Calculated properties

| formula | functional | remark | distance of closest approach between Fe atoms [Å] |
|---|---|---|---|
| Σ21 (541)[-111] symmetric tilt grain boundary in bcc Fe | r²SCAN | r2SCAN probably overstates its magnetism | 2.29 |